First-principles data

ordered In$_{0.5}$Ga$_{0.5}$S in Pmn2$_1$ by DFT-PBEsol => a-axis length 3.797 Å, lattice parameter b 10.21 Å, c-axis lattice parameter 4.354 Å
LaNiZnSi in Cmmm, (100) slab, 10.4 Å film by DFT-PBE => vacuum work function 3.59 eV
Li$_2$AuP in P-3m1, under +1.2% of biaxial strain in the (0001) plane (on the ordered crystal's own axes) by RPBE+D3 => density of states within about 0.4 eV of the Fermi energy 0.080 states/eV per atom
NbS2 in P42/mnm by DFT-PBE => density of states within about 0.2 eV of the Fermi energy 0.496 states/eV per atom
wurtzite CdSe in P63mc, neutral O interstitial, 36-atom cell by DFT-PBEsol => largest displacement magnitude among host-lattice atoms 0.908 Å
Si$_2$CGe in R3m, (11-20) slab, 3.4 Å film by PBE+D3(BJ) => VBM depth below vacuum 4.86 eV
ordered Mg$_2$Sn$_{0.5}$Si$_{0.5}$O$_4$ in F-43m, neutral Sn-on-Mg antisite (Sn$_{\mathrm{Mg}}$), 28-atom cell, from the pure elements by DFT-r2SCAN (remark: doubtful: it includes the strain energy of another functional's geometry) => ΔE$_f$ 5.32 eV
ordered Zr$_{0.5}$Ti$_{0.5}$O$_2$ in C2/m by DFT-PBEsol => minimum distance between any two atoms 1.819 Å
ordered Hf$_{0.5}$Ti$_{0.5}$SeTe in P2/m, 2D sheet, 1 layer by PET-OMat-S (machine-learned potential) (remark: doubtful: it includes the strain energy of another functional's geometry) => ΔH$_f$ -0.97 eV atom⁻¹
VWSi$_2$C$_4$ in P3m1, neutral C monovacancy (v$_{\mathrm{C}}$) (next to 3 Si and 1 V), 32-atom cell, from the pure elements by PBE+rVV10L (remark: doubtful: it includes the strain energy of another functional's geometry) => ΔE$_f$ 1.90 eV
PbSnSe$_3$ in R3m by vdW-DF-cx (remark: doubtful: it includes the strain energy of another functional's geometry) => ΔH$_f$ -0.42 eV atom⁻¹
Bi$_3$Fe$_3$S$_8$ in R-3m by DFT-PBE => a-axis length 7.705 Å, c-axis lattice parameter 18.88 Å, density ρ 5.393 g cm⁻³, average distance from each atom to its closest neighbor 2.447 Å, average distance from Fe to its 4 nearest neighbors 2.413 Å
ordered Zr$_{0.5}$Ti$_{0.5}$N in R-3m, (11-20) slab, 7.8 Å film by DFT-PBEsol (remark: doubtful) => density of states within about 0.2 eV of the Fermi energy 0.477 states/eV per atom
Ti8Si7Ge in P2/m, neutral Ti vacancy (site 2 of 4), 32-atom cell, from the pure elements by DFT (LDA) (remark: doubtful: it includes the strain energy of another functional's geometry) => ΔE$_f$ 1.91 eV
CaBiS$_2$F in P4/nmm by r2SCAN+D3(BJ)-ATM => hole effective mass m$_h$* harmonically averaged over directions 0.183 m0
Si$_2$GeO$_6$ in C2, neutral O monovacancy (V$_{\mathrm{O}}$) (site 2 of 3), 36-atom cell, from the pure elements by SevenNet-l3i5 (machine-learned potential) => ΔE$_f$ 5.51 eV